First-principles data

r²SCAN+rVV10 run on C18H17BrOTi (P-1, no. 2) finished: mean Bader basin volume (Ti) = 8.8 Å³, mean Bader basin volume (H) = 6.5 Å³, mean Bader basin volume (C) = 10.6 Å³, mean Bader basin volume (O) = 16.4 Å³, mean Bader basin volume (Br) = 37.5 Å³